1. α-cristobalite SiO2(101) with 4.9 NH2 per nm², etch step (*O)3Si(NH2) + HF(g) → (*O)3SiF + NH3(g) (HF replacing NH2, with a neighbouring group of the surface as the proton's relay), 1.63 nm² cell: HSE06-D3(BJ)//r²SCAN+rVV10 with a ωB97M-V cluster correction (remark: not checked against measurements; the surface is metastable, as it has a lower form) adsorption energy ΔE<sub>ads</sub> of the unreacted species (more negative = more strongly bound) -0.59 eV, reaction energy ΔE<sub>r</sub> (free reactants → free products) -0.80 eV, adsorbed product complex energy with respect to the isolated reactants -1.08 eV, desorption energy E<sub>des</sub> of the volatile product 0.28 eV